First-principles data

1. Zr5TaGe4 [P4/m], neutral zirconium vacancy (4-fold site), 30-atom host supercell, chemical potentials taken from the elemental phases: PBEsol formation energy 3.07 eV
2. SrIn2I4 [C2/m]: PBEsol+D3(BJ) (remark: doubtful: it includes the strain energy of another functional's geometry) formation energy -1.19 eV per atom
3. YZnGa [P6_3mc]: r²SCAN lattice constant a 4.380 Å, lattice constant c 7.204 Å
4. Nb4W2Si3Ge [Amm2]: PBEsol density of states within about 0.4 eV of the Fermi level 0.592 states/eV per atom, shear modulus (Hill average) 124.7 GPa, Young's modulus (Hill average) 315.2 GPa, highest zone-centre vibration of the computed cell 462.7 cm⁻¹, energy of mixing from Nb2WSi2 and Nb2WGe2 in the P4/mbm structure 0.156 meV/atom, Poisson's ratio (Hill average) 0.264
5. BiSb2GaSe6, 2D form: HSE06 calculated widest gap near the Fermi level 1.041 eV, calculated gap between filled and empty levels 1.041 eV
6. Co7ReFe8 [Cmmm], intermediate defect pair: r²SCAN density of states within about 0.4 eV of the Fermi level 0.470 states/eV per atom, spin polarisation near the Fermi level -25.38 %, net spin moment of the cell 73.49 μB, largest spin moment on one atom 3.161 μB
7. IrPt4Pd3 (100) surface [I4/mmm], 7.8 Å thick layer: LDA density of states within about 0.2 eV of the Fermi level 1.732 states/eV per atom
8. GaAl5 (10-10) surface [P-3m1], 9.9 Å thick layer: PBEsol work function 4.20 eV
9. TiMoAl2 (010) surface [Imm2], 8.4 Å thick layer: mBEEF calculated band gap 0.00 eV
10. CaLaAuGe [F-43m], neutral interstitial boron, 32-atom host supercell, chemical potentials taken from the elemental phases: r²SCAN+SOC (remark: doubtful: it includes the strain energy of another functional's geometry) formation energy 1.69 eV
11. Y2InP (11-20) surface [R-3m], 5.8 Å thick layer: HSE06 density of states within about 0.2 eV of the Fermi level 0.493 states/eV per atom
12. GdFe2B2 [I4/mmm]: PBEsol volume 12.1 Å³ per atom
13. Cd3S2Te [P6_3mc], neutral sulfur vacancy (site 2 of 2), 48-atom host supercell, chemical potentials taken from the elemental phases: LDA (remark: doubtful: it includes the strain energy of another functional's geometry) formation energy 3.14 eV
14. NbWMo2 [F-43m], Zr substituting for W, 1 in 8: BEEF-vdW (remark: doubtful: it includes the strain energy of another functional's geometry) substitution energy 0.35 eV
15. HgZnS2 (010) surface [Pmc2_1], 20.7 Å thick layer: PBEsol+U electron affinity 4.90 eV
16. PtTa2S6 [C2/m], Br substituting for S (site 2 of 3), 1 in 18: HSE06+D3(BJ) substitution energy 0.55 eV